Calculated properties

When orthorhombic cesium potassium rubidium sulfide Cs3KRb2S6 (space group No. 44) is calculated with rSCAN (remark: doubtful: it includes the strain energy of another functional's geometry), the CsRbS2–CsKS2 mixing energy (Imm2 endmembers as reference) is -0.163 meV per atom.

We ran optB88-vdW on a neutral Ti vacancy (site 3 of 3) in HfTi5N4 (space group P-1) (30-atom cell) and found that its electronic density of states near the Fermi level (within about 0.4 eV) is 0.580 states/eV per atom.

When the (001) orthorhombic calcium cadmium oxide Ca2CdO3 surface (space group No. 71) (20.0 Å film) is calculated with PBEsol, the ionization potential is 3.48 eV.

We ran HSE06 on a Ca-for-Zr substitution (6-fold site) in Zr3AlC2 MAX phase (1 in 18) and found that its energy of substitution is 4.04 eV.

When the (100) tetragonal V-Ni-Ga compound VNi2Ga surface (space group No. 139) (5.9 Å film) is calculated with HSE06, the work function Φ is 4.55 eV.

When orthorhombic Cr-Ir compound CrIr (space group No. 65) is calculated with PBEsol+DMFT, the largest paramagnetic-state d-shell local moment at long times is 0.420 Bohr magnetons, the largest equal-time local magnetic moment of any d shell is 2.025 Bohr magnetons and the quasi-particle mass in units of the bare band mass is 1.364.

We ran MGGAC on a Ge-for-O substitution in tetragonal copper oxide CuO (space group No. 131) (1 in 16) and found that its electronic density of states near the Fermi level (within about 0.4 eV) is 0.506 states/eV per atom.

We ran BEEF-vdW on a neutral Te-on-Se antisite (site 2 of 5) in a sheet of In5GaTeSe5 (36-atom cell) and found that its ionization potential is 5.93 eV.

We ran PBEsol+DMFT on a slab cut parallel to the (100) plane of cobalt germanide Co2Ge (about 7 Å thick, with Pt for the outermost Co) and found that its theoretical E_gap is 0.00 eV.

We ran r2SCAN on a neutral Ga-on-Sc antisite (site 1 of 3) in monoclinic magnesium scandium gallium oxide Mg2Sc3GaO8 (space group No. 8) (28-atom cell, from the pure elements) and found that its E_f is 5.36 eV.

We ran LDA on Br substituting for Se (site 4 of 4) in TaMo3Se8 (space group P-6m2) (1 in 24) and found that its electronic density of states near the Fermi level (within about 0.4 eV) is 0.380 states/eV per atom.

When tetragonal Nb-Ir-Pd compound Nb2IrPd (space group No. 123) is calculated with r²SCAN+rVV10, the electronic density of states near the Fermi level (within about 0.2 eV) is 0.745 states/eV per atom and the mean Fermi velocity ⟨v_F⟩ is 5.388 10⁵ m/s.

We ran DD-r²SCANH on orthorhombic AgAlSTe (space group No. 24) and found that its theoretical largest spacing between adjacent energy levels near the Fermi level is 2.210 eV and its theoretical electronic gap between occupied and empty levels is 2.210 eV.

When the (010) orthorhombic In2SnTeO8 surface (space group No. 65) (10.5 Å film) is calculated with HSE12s+SOC, the theoretical E_gap is 3.12 eV.

When the (11-20) rhombohedral Pb3CdS2Se2 surface (space group No. 166) (10.4 Å film) is calculated with optB86b-vdW, the theoretical E_gap is 0.67 eV.

When tetragonal Ca-La-Zn compound Ca2LaZn3 (space group No. 123) is calculated with HSE06, the electronic density of states near the Fermi level (within about 0.2 eV) is 0.661 states/eV per atom.

We ran PBEsol on a neutral Zr-on-Hf antisite in HfZrO2Se2 (space group Pmm2) (24-atom cell, from the pure elements) (remark: doubtful) and found that its E_f is 0.14 eV.

When a Bi-for-Sb substitution in monoclinic CaCu2Sb2O4Se2 (space group No. 12) (1 in 8) is calculated with rMS-RPBEl (remark: doubtful: it includes the strain energy of another functional's geometry), the energy of substitution is 0.40 eV.

When the (101) surface of Ti4NbGa3 (space group I4/mcm) (9.0 Å film) is calculated with r2SCAN (remark: doubtful), the work function Φ is 3.99 eV.

When the (010) monoclinic Pd-Ag-Sn compound PdAg4Sn surface (space group No. 12) (4.3 Å film) is calculated with PBEsol, the work function Φ is 4.38 eV.

When Si substituting for Ge (site 1 of 2) in La8Ge5Sn (space group I-4) (1 in 10) is calculated with vdW-DF2 (remark: doubtful: it includes the strain energy of another functional's geometry), the energy of substitution is 0.50 eV.

We ran PBEsol on the (110) tetragonal barium copper arsenide BaCuAs surface (space group No. 109) (7.8 Å film) and found that its ionization potential is 3.37 eV.

When monoclinic indium gallium phosphide In2GaP3 (space group No. 8) is calculated with PBEsol, the theoretical largest spacing between adjacent energy levels near the Fermi level is 0.746 eV and the theoretical electronic gap between occupied and empty levels is 0.746 eV.

We ran SCAN+rVV10 on the (110) orthorhombic Y-Sc-Hf compound YSc4Hf surface (space group No. 38) (8.3 Å film) and found that its electronic density of states near the Fermi level (within about 0.2 eV) is 1.724 states/eV per atom.

We ran HSE06 on a neutral missing In atom in trigonal La-Rh-In compound LaRhIn (space group No. 157) (27-atom cell) and found that its electronic density of states near the Fermi level (within about 0.4 eV) is 0.591 states/eV per atom.

When Ti3NbFe2 (space group P4/mmm) is calculated with PBEsol, the bulk modulus B is 181 GPa.

When the (100) orthorhombic Y-Au compound YAu surface (space group No. 63) (11.1 Å film) is calculated with PBEsol, the E_surf is 1.26 J/m^2.

When rhombohedral rubidium iridium telluride RbIrTe2 (space group No. 166) is calculated with SCAN (remark: doubtful), the hole effective mass m_h* harmonically averaged over directions is 1.133 mₑ.

When La3Au8In3 (space group C2/m) is calculated with PBEsol, the electronic density of states near the Fermi level (within about 0.4 eV) is 0.522 states/eV per atom.

When a P-for-Sb substitution in a sheet of BiSbSeTe2 (1 in 7) is calculated with WC, the theoretical largest spacing between adjacent energy levels near the Fermi level is 0.644 eV and the theoretical electronic gap between occupied and empty levels is 0.644 eV.

We ran r²SCAN+rVV10 on a Fe-for-Zn substitution in tetragonal barium cobalt zinc nitride Ba2CoZnN (space group No. 123) (1 in 6) (remark: doubtful) and found that its electronic density of states near the Fermi level (within about 0.4 eV) is 0.592 states/eV per atom, its spin polarization P close to the Fermi level is -14.67 %, its net spin magnetic moment per cell is 4.171 Bohr magnetons and its maximum spin magnetic moment on a single atom is 2.961 Bohr magnetons.

We ran r2SCAN on CdIrAlSn (space group Cmc21) and found that its average nearest-neighbor distance around Al (CN = 12) is 3.005 Å.